Simulation summary

orthorhombic Al2GaCo (Cmcm) | r2SCAN+rVV10 | mean atomic volume 13.7 Å³/atom
Hf3Co2Ru2Si5 (Pmm2) | PBEsol | formation energy -0.61 eV/atom
tetragonal Ag2Cu2Rh3 (I4/mmm) | PBEsol | near-Fermi-level density of states (DOS, window half-width ≈ 0.4 eV) 0.962 states/eV per atom | spin polarisation of the electronic states near the Fermi level -4.90 % | maximum atom-resolved spin moment 0.319 μB | energy per atom referenced to the Cmcm atomic arrangement -13.60 meV atom⁻¹
orthorhombic Mo2W3Nb3 (Cmm2), +1% uniaxial strain along [100] | HSE06 | calculated VBM–CBM gap 0.00 eV
MnB4 (Pnnm), +1% biaxial strain in the (100) plane | AM05 | near-Fermi-level density of states (DOS, window half-width ≈ 0.2 eV) 0.198 states/eV per atom | spin polarisation of the electronic states near the Fermi level -16.45 % | maximum atom-resolved spin moment 0.545 μB
trigonal diiron silicide (P-3m1), -0.8% uniaxial strain along [0001] | SevenNet-l3i5 (machine-learned potential) | strain energy per atom 0.690 meV atom⁻¹ | longitudinal stress in uniaxial tension (+) or compression (−) -2.616 GPa
rhombohedral AuPd2Ba4 (R-3m) | r2SCAN | formation energy -0.56 eV/atom
trigonal Ga5In3Se5S3 (P3m1), -0.75% biaxial strain in the (0001) plane | PET-OMat-S+D3(BJ) (machine-learned potential) | mean atomic volume 24.8 Å³/atom
Ga2Al2N3P (R3m), -1% biaxial strain in the (0001) plane | SG4 | near-Fermi-level density of states (DOS, window half-width ≈ 0.2 eV) 0.114 states/eV per atom
monoclinic FeLa2MgO6 (C2/m), at 2 GPa | r2SCAN | maximum atom-resolved spin moment 1.766 μB
orthorhombic Pd2Sr2SiGe5 (Amm2) | MACE-MPA-0 (machine-learned potential) | formation energy -0.55 eV/atom
tetragonal AgCuP2N4 (I-4) | RPA@r2SCAN | formation energy -0.09 eV/atom
monoclinic CoCaS2O8 (C2/m) | PBEsol | mean atomic volume 12.2 Å³/atom
orthorhombic MoTaN2 (Pmm2) | PET-MAD-S 1.6 (machine-learned potential) | K0 245 GPa
tetragonal mercurous fluoride (I4/mmm) | vdW-DF-cx | calculated direct gap Eg,dir 2.104 eV
orthorhombic Ga5InP3As3 (Pmm2) | MN12-SX | calculated direct gap Eg,dir 1.494 eV